First-principles data

DFT (PBE) gives N-melilite (Y2Si3N4O3) a modulus of rigidity (Hill average) of 90.80 GPa, a VRH Young's modulus of 227.9 GPa, an elastic stiffness constant C11 of 295.4 GPa, an elastic stiffness constant C12 of 116.2 GPa and an elastic stiffness constant C13 of 77.87 GPa.